* BaIrAl2 (R-3m): DFT (r2SCAN) average QTAIM atomic volume of Ba 30.4 Å³, average QTAIM atomic volume of Ir 44.6 Å³, average QTAIM atomic volume of Al 11.5 Å³
* AcPbLiS3 (P21/m): r2SCAN + spin-orbit coupling valence-band spin splitting 0.00 meV, spin-splitting parameter α of the valence band 0.00 eV Å, SOC-induced conduction-band spin splitting 0.00 meV, k-linear conduction-band spin-splitting coefficient 0.00 eV Å
* Co2Eu2O2SeS (P3m1): DFT (r2SCAN) magnetization M 1.00 μ_B/atom
* Fe2ErSi2 (I4/mmm): DFT (r2SCAN) ħω_p 4.01 eV, rms Fermi velocity ⟨v_F²⟩^(1/2) 5.82 ×10⁵ m/s, ρ_0 × λ 20.6 ×10⁻¹⁶ Ω m², ω_p,min 3.46 eV, largest intraband plasma frequency 4.93 eV, product of bulk resistivity and mean free path (ρ_0λ) along the optimal axis 15.1 ×10⁻¹⁶ Ω m²
* GaCu2S3 (Cc): DFT (r2SCAN) incompressibility 86 GPa
* GdRbTe4 (P4/nbm), 155Gd Mössbauer effect: r2SCAN+rVV10 Gd Mössbauer isomer shift with respect to a source in SmPd3 0.61 mm/s, quadrupole coupling eQV_zz at the Gd site 1.55 mm/s, V_zz at the Gd nucleus 3.53 ×10²¹ V/m², (V_xx − V_yy)/V_zz at the Gd site 0.01
* Sc8CSe3S4 (R-3m): DFT (r2SCAN) ħω_p (intraband, unscreened) 3.10 eV, lowest of the three principal unscreened plasma energies 3.01 eV, position of the lowest plasmon resonance 19.06 eV, plasmonic quality factor −ε_1/ε_2 at 633 nm 0.22, solar absorptance at zero transmittance 54 %, luminous transmittance T_lum for a 10 nm thin film 66 %
* NbLaBa2O6 (I4/m): r2SCAN shifted to the HSE06 gap threshold energy for direct absorption of 1 per micrometer 4.85 eV, calculated absorption onset relative to the band gap 0.28 eV, threshold energy for direct absorption of 10 per micrometer 5.38 eV, α at 589 nm (direct transitions only) 0.00 per μm, theoretical maximum power conversion efficiency of a 0.5 μm thick solar cell from direct absorption 0.0 %